DFT results

Compound, Symmetry, Functional, Result
RbTl2InBr6, R-3, r2SCAN+rVV10, E above hull 49 meV/atom; E_coh 2.87 eV atom⁻¹; crystallographic density D_x 4.97 g cm⁻³; formation energy with SOC -1.127 eV atom⁻¹
Y2Pd3Sn5, Cmc21, r²SCAN, ΔH_f -0.69 eV atom⁻¹